First-principles data

Cu5Ir (C2/m) by SevenNet-0 (machine-learned potential) → bulk modulus K 165 GPa
1T-titanium(IV) selenide, (0001) in-plane biaxial strain of +1%, no out-of-plane cell relaxation by vdW-DF-cx → electronic DOS in a window of about ±0.2 eV centered on the Fermi energy 0.274 states/eV per atom, average v_F 3.485 10⁵ m/s, strain-induced change in total energy 2.027 meV atom⁻¹, mean in-plane normal stress in the tension-positive convention 1.464 GPa